DFT results

[DFT (PBEsol)] ordered In0.75Al0.25P0.5As0.5 in R3m, no. 160: heat of formation = -0.24 eV/atom
[DFT (PBEsol)] Sr2ScNbO6 in P4/mmm, no. 123: cell length a = 4.027 Å, length of lattice vector c = 8.095 Å, mass per unit volume = 5.175 g cm⁻³, average nearest-neighbor distance = 2.124 Å